According to r²SCAN+SOC, the La-Sc-Ga compound La2ScGa2 (Immm) has a formation energy from the elements of -0.53 eV/atom.

According to r²SCAN, the indium aluminum selenide InAlSe2 (Cc) has a formation energy from the elements of -0.76 eV/atom.

According to optB86b-vdW, the Ta-Ni-Co compound TaNiCo4 (F-43m) has a formation energy from the elements of -0.11 eV/atom.

According to GGA-PBEsol, the titanium nickel palladium germanide Ti3Ni2PdGe3 (Amm2) has a formation energy from the elements of -0.73 eV/atom.

According to GGA-PBEsol, In2PAs (R-3m) has a formation energy from the elements of -0.07 eV/atom.

At the GGA-PBEsol level, the Ca-Ni-Zn-Al compound CaNiZnAl2 (I4mm) shows a formation energy from the elements of -0.36 eV/atom.

At the OFR2 level, the Sc-Mo-Al compound Sc4MoAl3 (I4/mmm) shows a formation energy from the elements of -0.38 eV/atom.

At the r²SCAN level, the strontium titanium nitride SrTiN2 (I-42d) shows a formation energy from the elements of -1.50 eV/atom.

According to GGA-PBEsol, the Mg-Ag compound MgAg3 (P6_3/mmc) has a formation energy from the elements of -0.17 eV/atom.

At the PET-OMat-S (machine-learned potential) level, WTiAl10 (P312) shows a formation energy from the elements of -0.18 eV/atom.

At the GGA-PBEsol level, AgIn2 (P4/nmm) shows a formation energy from the elements of 0.00 eV/atom.

At the PBEsol+D3(BJ) level, the zinc mercury telluride Zn3Hg2Te5 (R3m) shows a formation energy from the elements of -0.20 eV/atom.